Calculated properties

LiAlC (space group P4/nmm) by r2SCAN meta-GGA -> density 2.24 g/cm³, energy above competing phases 141 meV/atom, cohesive energy 4.35 eV/atom
InHg2LiTe4 (space group I-42m) by r2SCAN+rVV10 -> density 6.37 g/cm³, energy above competing phases 4 meV/atom, cohesive energy 2.40 eV/atom
MgLaSrSbO6 (space group P21) by r2SCAN meta-GGA -> density 6.14 g/cm³, energy above competing phases -44 meV/atom, cohesive energy 5.57 eV/atom
Be2Zn2MgTe5 (space group I-4m2) by r2SCAN meta-GGA -> density 4.98 g/cm³, energy above competing phases 33 meV/atom, cohesive energy 2.95 eV/atom
ordered ZnSn0.5Ge0.5N2 (space group Pna21) by r2SCAN+rVV10 -> density 6.40 g/cm³, cohesive energy 4.02 eV/atom
Mo7Li5Si4N18 (space group P3m1) by DFT (PBEsol) -> density 5.30 g/cm³, energy above competing phases 64 meV/atom, states at Fermi level 0.39 per eV per atom
BaIr8Ga6Bi2 (space group P4/mmm) by r2SCAN meta-GGA -> density 13.92 g/cm³, energy above competing phases 52 meV/atom, cohesive energy 5.14 eV/atom, states at Fermi level 0.18 per eV per atom
SrLaCuTe3 (space group Pnma) by r2SCAN meta-GGA -> density 5.77 g/cm³, energy above competing phases 19 meV/atom, cohesive energy 4.21 eV/atom
InClF2 (space group C2221) by r2SCAN+rVV10 -> density 4.64 g/cm³, energy above competing phases 25 meV/atom, cohesive energy 3.76 eV/atom
MnFe2Ge (space group P21/m) by r2SCAN meta-GGA -> density 7.76 g/cm³, cohesive energy 4.19 eV/atom, states at Fermi level 0.523 per eV per atom
Al2MnO5 (space group Cc) by r2SCAN meta-GGA -> density 4.37 g/cm³, energy above competing phases 26 meV/atom, cohesive energy 5.87 eV/atom
Al18Zn2Hf3Mg (space group Pmm2) by r2SCAN meta-GGA -> density 4.94 g/cm³, energy above competing phases 48 meV/atom, cohesive energy 3.87 eV/atom, states at Fermi level 0.34 per eV per atom
Ni9Si (space group P-1) by r2SCAN meta-GGA -> density 8.82 g/cm³, energy above competing phases 28 meV/atom, cohesive energy 4.80 eV/atom, states at Fermi level 1.09 per eV per atom
Ca3Ga2As2Te2 (space group R-3m) by r2SCAN+rVV10 -> density 4.63 g/cm³, energy above competing phases 62 meV/atom, cohesive energy 3.87 eV/atom
CeSc2In9(BO3)12 (space group P3) by r2SCAN meta-GGA -> density 5.12 g/cm³, energy above competing phases 4 meV/atom, cohesive energy 6.03 eV/atom
NbSi2 (space group Cmcm) by r2SCAN meta-GGA -> density 5.50 g/cm³, energy above competing phases 136 meV/atom, cohesive energy 5.65 eV/atom, states at Fermi level 0.38 per eV per atom; vs measured: NbSi2 (P6222): density 5.7 g/cm³ (X-ray)